Simulation summary

DFT-r2SCAN predicts that VNi2 in Immm (on the lattice of MoNi2) has a density of states within about 0.2 eV of the Fermi energy of 0.935 states/eV per atom, a ⟨vF⟩ of 3.251 10⁵ m/s, a directionally averaged bare plasma frequency of 5.051 eV and a directionally averaged resistivity–mean free path product of 7.012 10⁻¹⁶ Ω m².
DFT-HSE06 predicts that ordered Ga₀.₇₅Al₀.₂₅P₀.₂₅Sb₀.₇₅ in R3m has a density of states within about 0.2 eV of the Fermi energy of 0.019 states/eV per atom.